Computed values

At the HSE06 level, CoAsS (P2₁3) shows a calculated E_gap of 1.8 eV. In the lab, CoAsS (cobaltite, Pca21) shows a band gap of 0.5 eV.
According to HSE06, Sr₂Am(PO₄)₂ (R-3m) has a calculated E_gap of 2.2 eV.
According to HSE06, Ba₃Ir₂NbO₉ (P6₃/mmc) has a calculated E_gap of 1.1 eV.
According to r2SCAN, Ba₃(UO₂)₂(As₂O₇)(AsO₄)₂ (C2/c) has a calculated E_gap of 2.8 eV.